Crystal & Symmetry & System & Theory & Remark & Result \\
\hline
CdHgS$_2$ & #8 & -0.5% uniaxial strain along [100] & Stillinger-Weber (force field) & - & ΔE vs. the undeformed cell 0.175 meV atom⁻¹; tension-positive uniaxial stress -0.435 GPa \\
Y4Sc2InGaN8 & Cm & -3.6% biaxial strain in the (001) plane, other dimensions held & CHGNet 0.3.0 (machine-learned potential) & - & ΔE vs. the undeformed cell 39.97 meV atom⁻¹; ⟨σ$_∥$⟩ (tension positive) -14.57 GPa \\
MnP-type nickel monosilicide & - & +1% uniaxial strain along [010], other dimensions held & GFN1-xTB (tight binding) & doubtful: it relaxed to a cell whose proportions differ from the given one's by over 8% & ΔE vs. the undeformed cell 0.621 meV atom⁻¹; tension-positive uniaxial stress 1.010 GPa \\
Cd5ZnS6 & P3m1 & +0.5% biaxial strain in the (0001) plane & Stillinger-Weber (force field) & - & ΔE vs. the undeformed cell 0.556 meV atom⁻¹; ⟨σ$_∥$⟩ (tension positive) 0.727 GPa \\
RuCoNi2Al4 & R-3m & +0.8% biaxial strain in the (0001) plane & PET-OMat-S (machine-learned potential) & - & ΔE vs. the undeformed cell 1.753 meV atom⁻¹; ⟨σ$_∥$⟩ (tension positive) 2.813 GPa \\
Y$_2$Sc$_2$GaN$_5$ & #160 & -3% biaxial strain in the (0001) plane & SevenNet-l3i5 (machine-learned potential) & - & ΔE vs. the undeformed cell 27.55 meV atom⁻¹; ⟨σ$_∥$⟩ (tension positive) -12.07 GPa \\
hafnium zirconate & #115 & -0.75% biaxial strain in the (001) plane & PBE & - & ΔE vs. the undeformed cell 2.427 meV atom⁻¹; ⟨σ$_∥$⟩ (tension positive) -4.209 GPa \\
InGaP$_2$ & #156 & -0.8% biaxial strain in the (0001) plane & PBEsol & - & ΔE vs. the undeformed cell 1.530 meV atom⁻¹; ⟨σ$_∥$⟩ (tension positive) -1.306 GPa \\
molybdenum(IV) sulfide & - & free-standing 2D crystal, -0.8% uniaxial strain in its plane, at right angles to a shortest lattice vector & GFN1-xTB (tight binding) & - & ΔE vs. the undeformed cell 0.495 meV atom⁻¹; in-plane uniaxial stress (+ tensile, − compressive) -0.644 N/m \\
SnSiGe2 & P-4m2 & -2% uniaxial strain along [100] & PBE+D3(BJ) & - & ΔE vs. the undeformed cell 3.464 meV atom⁻¹; tension-positive uniaxial stress -2.125 GPa \\
CeNiSi2 & Cmcm & -3% biaxial strain in the (001) plane & MACE-MPA-0 (machine-learned potential) & - & ΔE vs. the undeformed cell 21.74 meV atom⁻¹; ⟨σ$_∥$⟩ (tension positive) -7.156 GPa \\
wurtzite indium monoantimonide & #186 & +3% biaxial strain in the (11-20) plane, other dimensions held & PBE & - & ΔE vs. the undeformed cell 16.10 meV atom⁻¹; ⟨σ$_∥$⟩ (tension positive) 2.296 GPa \\
InGaPAs & #160 & +1.5% uniaxial strain along [0001] & GFN1-xTB (tight binding) & - & ΔE vs. the undeformed cell 1.647 meV atom⁻¹; tension-positive uniaxial stress 1.443 GPa \\
CoNi4Si10 & I4/m & -1% biaxial strain in the (001) plane & r2SCAN & doubtful & ΔE vs. the undeformed cell 1.887 meV atom⁻¹ \\
ZrSn$_2$PtSe$_8$ & #12 & +1.5% shear strain between [001] and [010] & PBEsol & - & ΔE vs. the undeformed cell 0.242 meV atom⁻¹; shear stress 0.204 GPa \\
Pb$_3$Ti$_2$SnO$_9$ & #99 & +1.5% biaxial strain in the (001) plane & PBEsol & - & ΔE vs. the undeformed cell 2.722 meV atom⁻¹; ⟨σ$_∥$⟩ (tension positive) 2.524 GPa \\
Li2BiNbO6 & R-3 & +0.5% biaxial strain in the (0001) plane & PBE & - & ΔE vs. the undeformed cell 0.256 meV atom⁻¹; ⟨σ$_∥$⟩ (tension positive) 0.972 GPa \\
Sc$_4$GaAl$_3$N$_8$ & #6 & -2% uniaxial strain along [100] & PET-OMAD-S (machine-learned potential) & - & ΔE vs. the undeformed cell 5.295 meV atom⁻¹; tension-positive uniaxial stress -8.614 GPa \\
BaSrZrNbO$_6$ & #99 & -1.2% biaxial strain in the (100) plane & PET-OMAD-S (machine-learned potential) & - & ΔE vs. the undeformed cell 4.899 meV atom⁻¹; ⟨σ$_∥$⟩ (tension positive) -4.825 GPa \\
Li$_2$BiSbO$_6$ & #146 & -1.6% biaxial strain in the (0001) plane & PET-OMAD-S (machine-learned potential) & - & ΔE vs. the undeformed cell 5.156 meV atom⁻¹; ⟨σ$_∥$⟩ (tension positive) -4.401 GPa \\
Mg$_4$CdZnAs$_4$ & #6 & -1.5% biaxial strain in the (100) plane & PET-OMat-S+D3(BJ) (machine-learned potential) & - & ΔE vs. the undeformed cell 2.862 meV atom⁻¹; ⟨σ$_∥$⟩ (tension positive) -1.523 GPa \\
3C-carborundum & #216 & -1% biaxial strain in the (001) plane & PW91 & - & ΔE vs. the undeformed cell 2.852 meV atom⁻¹; ⟨σ$_∥$⟩ (tension positive) -4.449 GPa \\
WMoS$_3$Se & #156 & +1% biaxial strain in the (0001) plane & MACE-MPA-0+D3(BJ) (machine-learned potential) & - & ΔE vs. the undeformed cell 3.285 meV atom⁻¹; ⟨σ$_∥$⟩ (tension positive) 2.793 GPa \\
Sr$_2$ZrTiO$_6$ & #87 & -0.75% uniaxial strain along [110] & PBEsol & - & ΔE vs. the undeformed cell 0.668 meV atom⁻¹; tension-positive uniaxial stress -2.005 GPa \\
TiWAl$_4$ & #38 & +2% uniaxial strain along [001] & EAM (force field) & - & ΔE vs. the undeformed cell 0.783 meV atom⁻¹; tension-positive uniaxial stress 0.777 GPa \\
bismuth orthovanadate & #125 & +0.8% uniaxial strain along [100] & r2SCAN & - & ΔE vs. the undeformed cell 0.279 meV atom⁻¹; tension-positive uniaxial stress 0.876 GPa \\
Ga$_2$AlAs$_3$ & #115 & +3% biaxial strain in the (110) plane & PBEsol & doubtful & ΔE vs. the undeformed cell 13.27 meV atom⁻¹ \\
zinc(II) sulfide & #186 & +1.5% uniaxial strain along [0001] & PBEsol & - & ΔE vs. the undeformed cell 1.451 meV atom⁻¹; tension-positive uniaxial stress 1.813 GPa \\
ZrTi$_2$SnS$_8$ & - & free-standing 2D crystal, +1% biaxial strain in its plane & PET-MAD-S 1.6 (machine-learned potential) & - & ΔE vs. the undeformed cell 1.911 meV atom⁻¹; average in-plane stress (tensile positive) 0.824 N/m \\
BiSb$_7$Te$_{12}$ & #160 & +1% biaxial strain in the (0001) plane & PET-OMAD-S+D3(BJ) (machine-learned potential) & - & ΔE vs. the undeformed cell 0.902 meV atom⁻¹; ⟨σ$_∥$⟩ (tension positive) 0.455 GPa \\
YAlO3 & R32 & +2% biaxial strain in the (0001) plane, other dimensions held & MACE-MPA-0 (machine-learned potential) & - & ΔE vs. the undeformed cell 12.49 meV atom⁻¹; ⟨σ$_∥$⟩ (tension positive) 8.175 GPa \\
Ge$_5$Si$_3$ & #160 & -1.5% biaxial strain in the (0001) plane & Tersoff (force field) & - & ΔE vs. the undeformed cell 6.114 meV atom⁻¹; ⟨σ$_∥$⟩ (tension positive) -3.084 GPa \\